Formula & Space group & Functional & Mean atomic volume [Å^3/atom] \\
\hline
cubic ordered HfNiSn$_{0.75}$Ge$_{0.25}$ & P$\bar{4}$3m & PET-OMAD-S (machine-learned potential) & 17.8 \\